Calculated properties

PET-OMat-S (machine-learned potential) predicts that PtPdGeSi in Pm has a min. optical phonon freq. at Γ (imag. as negative) of 47.26 cm-1.
GFN1-xTB (tight binding) gives SiC in Imm2 a min. optical phonon freq. at Γ (imag. as negative) of 181.4 cm-1.
SevenNet-l3i5 (machine-learned potential) predicts that In2PSb in P3m1 (uniaxial [0001] strain of +1.5%, laterally clamped) has a min. optical phonon freq. at Γ (imag. as negative) of 48.60 cm-1.
PET-MAD-S 1.6 (machine-learned potential) gives InAl6Sb5As2 in Imm2 a min. optical phonon freq. at Γ (imag. as negative) of 37.93 cm-1.
DFT (PBE) predicts that Mg2TlCd in F-43m has a min. optical phonon freq. at Γ (imag. as negative) of 72.33 cm-1.
DFT (PBEsol) gives SrMg2Al in P4/mmm (at the lattice parameters of SrMg2Tl) a min. optical phonon freq. at Γ (imag. as negative) of 107.5 cm-1.
PET-OMat-S (machine-learned potential) gives Ti2ReRu in Fm-3m a min. optical phonon freq. at Γ (imag. as negative) of 169.1 cm-1.
DFT (PBEsol) predicts that Au2S in Pn-3m has a min. optical phonon freq. at Γ (imag. as negative) of 15.41 cm-1.
PET-OMAD-S (machine-learned potential) gives In2GaSb3 in I-4m2 a min. optical phonon freq. at Γ (imag. as negative) of 44.30 cm-1.
r2SCAN meta-GGA predicts that YGa2Al3N6 in P3m1 has a min. optical phonon freq. at Γ (imag. as negative) of 36.05 cm-1, an orientationally averaged electronic relative permittivity εr,∞ of 5.273, a polarization-averaged long-wavelength refractive index of 2.296 and a ne − no of -0.063.
DFT (PBEsol) predicts that fluorite ZrO2 has a min. optical phonon freq. at Γ (imag. as negative) of 247.4 cm-1.
SevenNet-l3i5 (machine-learned potential) predicts that MgInAlO4 in R3m has a min. optical phonon freq. at Γ (imag. as negative) of 115.4 cm-1.
PET-OMAD-S (machine-learned potential) predicts that NbSiC2 in P3m1 has a min. optical phonon freq. at Γ (imag. as negative) of 50.60 cm-1.
MACE-MPA-0 (machine-learned potential) gives PbSi5C5Sn in P3m1 a min. optical phonon freq. at Γ (imag. as negative) of 23.40 cm-1.
DFT (PBE) gives antiperovskite Ca3SnO in Pm-3m (+1.5% biaxial strain in the (001) plane, other dimensions held) a min. optical phonon freq. at Γ (imag. as negative) of 102.2 cm-1.
MACE-MPA-0 (machine-learned potential) gives Ba2PdWO6 in Fm-3m a min. optical phonon freq. at Γ (imag. as negative) of -83.44 cm-1.